DFT results

first-order saddle point for B diffusion into the ferromagnetic Ni(111) surface, B areal density 2.1 nm⁻², path endpoints: lowest-energy sites on the surface and up to 2.15 Å below it; rev-vdW-DF2; vibrational frequency of B in the fixed host (lower of two modes across the path) 303 cm⁻¹; vibrational frequency of B in the fixed host (higher of two modes across the path) 840 cm⁻¹